Calculated properties

4H-SiC, Fe atom occupying a Si lattice site, 4H polytype, charge -1, spin 5/2, on the hexagonal site of Si, about C3v symmetry, nucleus: C with 3 Si at 1.84 to 1.85 Å and 1 Fe at 2.01 Å, 2.01 Å from the atom with the most spin, mean of 3 alike; r2SCAN on HSE06 geometries (remark: in a test radical the isotropic part was over 25% off the all-electron value); isotropic ¹³C hyperfine coupling constant: 5.20 MHz; b(¹³C) (where A∥ = a + 2b): 3.03 MHz
diamond (C), lattice vacancy paired with substitutional O, charge -1, spin 3/2, about Cs symmetry, nucleus: C with 4 C at 1.53 to 1.55 Å, 2.35 Å from the atom with the most spin; PBEsol on HSE06 geometries (remark: the ground state is unsure); isotropic ¹³C hyperfine coupling constant: 11.6 MHz; b(¹³C) (where A∥ = a + 2b): 1.14 MHz; integrated spin magnetization in the atom's Voronoi volume: 0.032 electrons